Crystal & System & Theory & Remark & Intensity-weighted mean harmonic frequency [cm^-1] & ν_anh (Morse estimate) [cm^-1] & Harmonic wavenumber ν̃ of the deuterated analogue (D instead of H) [cm^-1] \\
\hline
a-SiO2 with 4.1 surface OH sites per nm² & band of the antisymmetric C-H stretch of CH3 bonded to C (mixed with the antisymmetric C-H stretch of CH3 bonded to N; 3 modes per cell) at the reacting site before the step (O)2Hf(NEtMe)2* + H2O → (O)2Hf(NEtMe)(OH)* + HNEtMe (earlier: Hf(NEtMe)4 binds at O-H and loses NEtMe as HNEtMe, then the grafted group loses NEtMe as HNEtMe to another O-H), 1.5 nm² supercell & r2SCAN+rVV10 & such values missed their lab check in r2SCAN+rVV10; one small patch, and a learned potential made the glass & 3106 & 2979 & 2299 \\